| crystal | functional | remark | ΔE<sub>seg</sub> (reference: most stable solute site in bulk Ag, negative = segregation favored) [eV] |
|---|---|---|---|
| O diffusion within the Σ5 symmetric tilt grain boundary with (210) boundary plane and [001] tilt axis in fcc Ag | PBEsol | the same calculation in r2SCAN missed its lab check | -0.80 |